HSE06@PBE gives Ca2NCl (R-3m) a calculated bandgap of 3.69 eV.

DFT (r2SCAN) gives Sr2W3O8 (C2/m) a ΔE_f of -2.42 eV/atom.

DFT (LDA) gives HfTiPd2Ge4 (P4mm) (remark: doubtful: it includes the strain energy of another functional's geometry) a ΔE_f of -0.56 eV/atom.

MACE-MPA-0 (machine-learned potential) predicts that Hf3Co2Pd2Si5 (Pmm2, #25) has a min. optical phonon freq. at Γ (imag. as negative) of 67.79 cm-1.